DFT results

At the PBEsol+DMFT level, NiCo2Fe (space group R3m) shows a largest local d moment surviving at long times in the paramagnet of 1.564 μ_B, a maximum equal-time d-shell moment of 2.280 μ_B and a quasiparticle mass renormalization of 2.441. According to PET-OMat-S (machine-learned potential), AlIn4P3Sb2 (space group I-4m2) has a softest optical mode frequency at q = 0 (negative if unstable) of 40.82 1/cm. At the r2SCAN meta-GGA level, Ni8PtSi3 (space group P1) (close pair) shows a shortest Pt–Pt distance of 2.681 Å. According to DFT (PBEsol), a (100)-oriented surface of CdPb2S3 (space group Imm2) (film thickness 8.4 Å) has an electron affinity (EA) of 3.59 eV. According to r²SCAN+SOC, substitutional Pb on the Cu site (Pb_Cu) in L12 Cu3Pt (1 of 24 replaced) has a near-Fermi-level density of states (DOS, window half-width ≈ 0.4 eV) of 0.332 states/eV per atom. At the DFT-LDA level, MgSb2P2O10 (space group P1) shows a calculated widest gap in the density of states around EF of 2.581 eV and a calculated E_LUMO − E_HOMO of 2.581 eV. At the HSE12 level, a (100)-oriented surface of AuSbS2 (space group P-1) (film thickness 10.7 Å) shows a calculated Eg (direct) of 2.540 eV. According to DFT (PBEsol), NaAl23N24 (space group R3) has a maximum site-projected spin moment of 0.332 μ_B. At the DFT (PBEsol) level, Cu2RuSc8 (space group C2/m) shows a formation energy from the elements of -0.25 eV atom⁻¹. At the SevenNet-l3i5 (machine-learned potential) level, Pb3Pd2NiLu3 (space group P-6) shows a bulk modulus K of 86 GPa. According to r2SCAN meta-GGA, substitutional Au on the Ag site (Au_Ag) (site 2 of 3) in Ag5Pd3 (space group Cmmm) (1 of 20 replaced) has a cell length a of 7.875 Å, a unit-cell parameter b of 8.129 Å, a lattice parameter c of 4.076 Å, a mean distance between the dopant and its 12 nearest neighbours of 2.847 Å and a relative variation of the volume per atom of 0.073 %. According to HSE06 hybrid DFT, the neutral Pd vacancy (V_Pd) (next to 2 Mg, 2 Mo and 8 Pd) in Pd6MoMg (space group P4/mmm) (32-atom host supercell, chemical potentials taken from the elemental phases) (remark: doubtful: it includes the strain energy of another functional's geometry) has a defect formation enthalpy ΔHf of 2.15 eV. According to r2SCAN meta-GGA, a neutral Sb vacancy in a sheet of Sb2Te5 (35-atom cell) has a calculated widest gap in the density of states around EF of 0.769 eV and a calculated E_LUMO − E_HOMO of 0.000 eV. According to HSE06 hybrid DFT, Rb2CaCl2I2 (space group I4/mmm) has a cell length a of 5.406 Å, a lattice parameter c of 18.81 Å, a theoretical density of 3.236 g/cm³, an average distance from each atom to its closest neighbor of 3.109 Å and a closest atom–atom distance of 2.703 Å. At the DFT (PBEsol) level, the (110) surface of Rh5Cu (space group P4/mmm) (5.7 Å film) shows an electron work function of 5.06 eV. At the SevenNet-l3i5 (machine-learned potential) level, a (11-20)-oriented surface of RhKF6 (space group R-3m) (film thickness 3.8 Å) shows a γ_surf of 0.13 J m⁻². According to SevenNet-l3i5 (machine-learned potential), a (11-20)-oriented surface of Cu2Co5 (space group R-3m) (film thickness 6.2 Å) has a γ_surf of 2.54 J m⁻². At the r²SCAN+rVV10 level, substitutional S on the P site (S_P) (4-fold site) in Pt7MnSr2P3 (space group F222) (1 of 6 replaced) shows a near-Fermi-level density of states (DOS, window half-width ≈ 0.4 eV) of 0.305 states/eV per atom, a near-EF spin polarization of 11.98 %, a total magnetic moment per cell of 9.817 μ_B and a maximum site-projected spin moment of 4.376 μ_B. According to AM05, Zr6RuTeSe (space group P-6) has a formation energy from the elements of -0.70 eV atom⁻¹. At the BEEF-vdW level, Hf4Mn2Fe3Co3 (space group P-1) (remark: doubtful: it includes the strain energy of another functional's geometry) shows an enthalpy of mixing ΔH_mix from the R-3m end members Hf2MnCo3 and Hf2MnFe3 of 20.10 meV per atom. According to PET-MAD-S 1.6 (machine-learned potential), substitutional Ga on the Ti site (Ga_Ti) in Ti2C (space group I41/amd) (1 of 16 replaced) has a substitutional energy of 2.20 eV. At the HSEsol level, a (001)-oriented surface of Hf2Sb (space group I4/mmm) (film thickness 9.4 Å) shows a near-Fermi-level density of states (DOS, window half-width ≈ 0.2 eV) of 1.140 states/eV per atom. At the mBEEF level, Al substituting for Zn in Ti2Pt3Zn2 (space group R-3m) (1 in 8) (remark: doubtful: it includes the strain energy of another functional's geometry) shows a substitutional energy of -0.67 eV. At the r2SCAN meta-GGA level, the neutral Sc vacancy (V_Sc) (site 1 of 5) in Sc5Y3N8 (space group Pm) (32-atom supercell) (remark: doubtful: the moment doesn't fit the electron count, so bands are partly filled on this k-mesh) shows a total magnetic moment per cell of 2.812 μ_B and a maximum site-projected spin moment of 0.473 μ_B.